Formula  Space group  Method  Result
Sc₂Mg₂InGa  P-6m2  DFT (r2SCAN)  In NQCC (absolute value) 126 MHz; highest ν_NQR(In) 21.0 MHz; zz component of the Ga electric-field-gradient tensor in its principal axis system 4.28 ×10²¹ V/m²; asymmetry parameter η of the Ga EFG tensor 0.00; Ga NQCC (absolute value) 17.7 MHz; highest ν_NQR(Ga) 8.84 MHz
Ba₂BN₂H  Pnma  DFT (r2SCAN)  H NQCC (absolute value) 0.0045 MHz; highest ν_NQR(H) 0.0044 MHz
Li2MgHgF8  Cmmm  DFT (r2SCAN)  Mg NQCC (absolute value) 12.5 MHz; highest ν_NQR(Mg) 3.62 MHz
Rb2Nb(IO3)6  R-3  DFT (r2SCAN)  Nb NQCC (absolute value) 86.8 MHz; highest ν_NQR(Nb) 13.9 MHz; zz component of the I electric-field-gradient tensor in its principal axis system -58.0 ×10²¹ V/m²; asymmetry parameter η of the I EFG tensor 0.48; I NQCC (absolute value) 965 MHz; highest ν_NQR(I) 278 MHz
lanthanum dioxymonocyanamide  P-3m1  DFT (r2SCAN)  N NQCC (absolute value) 0.646 MHz; highest ν_NQR(N) 0.485 MHz
Fe14CoNi  Cmmm  DFT (r2SCAN)  Ni NQCC (absolute value) 6.17 MHz; highest ν_NQR(Ni) 3.15 MHz
Cs₂SrTa₆Cl₁₈  R-3  r2SCAN+rVV10  Sr NQCC (absolute value) 6.28 MHz; highest ν_NQR(Sr) 1.05 MHz; zz component of the Ta electric-field-gradient tensor in its principal axis system -20.5 ×10²¹ V/m²; asymmetry parameter η of the Ta EFG tensor 0.01; Ta NQCC (absolute value) 1573 MHz; highest ν_NQR(Ta) 337 MHz
Rb2MoBr6  Fm-3m  r2SCAN+U+rVV10  Mo NQCC (absolute value) 7.91 MHz; highest ν_NQR(Mo) 2.37 MHz; zz component of the Br electric-field-gradient tensor in its principal axis system 25.0 ×10²¹ V/m²; asymmetry parameter η of the Br EFG tensor 0.33; Br NQCC (absolute value) 186 MHz; highest ν_NQR(Br) 94.9 MHz
Ti4CoSb2  I4/mcm  DFT (r2SCAN)  Co NQCC (absolute value) 8.09 MHz; highest ν_NQR(Co) 1.73 MHz; zz component of the Sb electric-field-gradient tensor in its principal axis system 6.16 ×10²¹ V/m²; asymmetry parameter η of the Sb EFG tensor 0.35; Sb NQCC (absolute value) 80.9 MHz; highest ν_NQR(Sb) 23.7 MHz
BaBi  C2/m  r2SCAN+rVV10  Bi NQCC (absolute value) 1024 MHz; highest ν_NQR(Bi) 171 MHz
Ni₅Zn₂Al  I4/mmm  DFT (r2SCAN)  Al NQCC (absolute value) 0.336 MHz; highest ν_NQR(Al) 0.101 MHz
Ba₃MnUS₆  R-3c  r2SCAN+rVV10  Mn NQCC (absolute value) 10.0 MHz; highest ν_NQR(Mn) 3.00 MHz; zz component of the S electric-field-gradient tensor in its principal axis system 1.04 ×10²¹ V/m²; asymmetry parameter η of the S EFG tensor 0.66; S NQCC (absolute value) 1.75 MHz; highest ν_NQR(S) 0.933 MHz
LiCaMnH8  I-4  DFT (r2SCAN)  Ca NQCC (absolute value) 1.27 MHz; highest ν_NQR(Ca) 0.272 MHz; zz component of the Mn electric-field-gradient tensor in its principal axis system 7.15 ×10²¹ V/m²; asymmetry parameter η of the Mn EFG tensor 0.00; Mn NQCC (absolute value) 57.1 MHz; highest ν_NQR(Mn) 17.1 MHz
BaCaLaBiO₆  P-1  DFT (r2SCAN)  Ca NQCC (absolute value) 4.42 MHz; highest ν_NQR(Ca) 0.946 MHz
LiScVCl₆  P-31c  r2SCAN+U  Sc NQCC (absolute value) 0.661 MHz; highest ν_NQR(Sc) 0.142 MHz; zz component of the V electric-field-gradient tensor in its principal axis system -0.159 ×10²¹ V/m²; asymmetry parameter η of the V EFG tensor 0.00; V NQCC (absolute value) 0.200 MHz; highest ν_NQR(V) 0.043 MHz
Ti₂Nb₈Mo  C2/m  DFT (r2SCAN)  Mo NQCC (absolute value) 1.22 MHz; highest ν_NQR(Mo) 0.336 MHz
In₂GaVO₆  R3  r2SCAN+U  V NQCC (absolute value) 10.6 MHz; highest ν_NQR(V) 2.27 MHz
KCd2GaO4  I-42m  DFT (r2SCAN)  O NQCC (absolute value) 4.44 MHz; highest ν_NQR(O) 1.33 MHz
Ce₄OS₄Cl₂  Cmc2₁  DFT (r2SCAN)  Cl NQCC (absolute value) 4.74 MHz; highest ν_NQR(Cl) 2.40 MHz
NaCu₂(SeO₄)₂(OH)₂  C2/m  DFT (r2SCAN)  Cu NQCC (absolute value) 94.6 MHz; highest ν_NQR(Cu) 47.3 MHz; zz component of the H electric-field-gradient tensor in its principal axis system 3.46 ×10²¹ V/m²; asymmetry parameter η of the H EFG tensor 0.10; H NQCC (absolute value) 0.239 MHz; highest ν_NQR(H) 0.185 MHz
Cs₃Sb₂Br₃Cl₆  P-3m1  r2SCAN+rVV10  Br NQCC (absolute value) 188 MHz; highest ν_NQR(Br) 94.1 MHz; zz component of the Cl electric-field-gradient tensor in its principal axis system 13.6 ×10²¹ V/m²; asymmetry parameter η of the Cl EFG tensor 0.01; Cl NQCC (absolute value) 26.8 MHz; highest ν_NQR(Cl) 13.4 MHz
SrMgZn17  R3m  DFT (r2SCAN)  Mg NQCC (absolute value) 0.847 MHz; highest ν_NQR(Mg) 0.254 MHz
GdMgAu  P-62m  DFT (r2SCAN)  Mg NQCC (absolute value) 2.04 MHz; highest ν_NQR(Mg) 0.594 MHz
Rb2PtCl4  P4/mmm  r2SCAN+rVV10  Cl NQCC (absolute value) 38.5 MHz; highest ν_NQR(Cl) 19.3 MHz